PBEsol predicts that Ta5NbN6 [#8] (+2% uniaxial strain along [100]) has a calculated electronic band gap of 0.00 eV.
WC gives Li3La [#225] a mean density of states in a window of roughly ±0.2 eV centred on EF of 1.239 states/eV per atom and an average Fermi velocity of 2.067 10⁵ m/s.
LDA gives SnGe5Se2Te4 [#8] (-2% uniaxial strain along [001]) (remark: doubtful: the gap is so narrow that the bands may be inverted) a hole conductivity effective mass (directional harmonic mean) of 0.059 m_e.
PBE predicts that TaW4GeSi9 [#107] (-1% biaxial strain in the (001) plane) has a mean density of states in a window of roughly ±0.4 eV centred on EF of 0.198 states/eV per atom, an elastic strain energy of 4.183 meV/atom and a ⟨σ∥⟩ (tension positive) of -4.815 GPa.
r2SCAN+rVV10 predicts that MnS [#36] has a magnetic moment per atom of 0.00 Bohr magnetons per atom.
PBEsol gives InB4As5 [#160] a ρ_calc of 5.434 g/cm3, a mean nearest-neighbour distance of 2.123 Å, an a of 3.320 Å, a cell parameter along the c axis of 51.15 Å and a mean bond length between the In site and its 4 nearest neighbours of 3.190 Å.
r²SCAN gives La2BiAlO6 [P4/mmm] a mean density of states in a window of roughly ±0.2 eV centred on EF of 0.255 states/eV per atom.
PBE+D3 predicts that Ga2AlP2Sb [#119] has a hole conductivity effective mass (directional harmonic mean) of 0.146 m_e.
PW91 predicts that ZrW2N3 [#139] has a mean density of states in a window of roughly ±0.2 eV centred on EF of 0.513 states/eV per atom.
rev-vdW-DF2 gives Cd2PtZn [P4/mmm] (-3.6% biaxial strain in the (001) plane, other dimensions held) a mean density of states in a window of roughly ±0.2 eV centred on EF of 0.327 states/eV per atom and an average Fermi velocity of 9.839 10⁵ m/s.
LDA gives Sc3InGa2N6 [#5] a formation energy per atom of -1.26 eV per atom.
PBE predicts that Hf2Ti3N5 [#166] (-1% biaxial strain in the (0001) plane) has an average volume per atom of 10.3 Å^3/atom.
PBE gives Al2AsSb [#160] an elastic modulus C13 of 28.69 GPa, an elastic modulus C33 of 115.0 GPa and an elastic modulus C44 of 29.36 GPa.
PBE+D3(BJ) gives Au2AgBi [P-6m2] a mean density of states in a window of roughly ±0.2 eV centred on EF of 0.421 states/eV per atom and an average Fermi velocity of 8.521 10⁵ m/s.
r²SCAN predicts that Cu2In3Sn [Amm2] (at 3 GPa) has a volume strain εV of -4.491 %.
r²SCAN predicts that Ba2HgGeO5 [#25] has an a of 4.071 Å, a unit cell dimension b of 8.524 Å, a cell parameter along the c axis of 4.486 Å, a ρ_calc of 6.698 g/cm3 and a mean nearest-neighbour distance of 2.122 Å.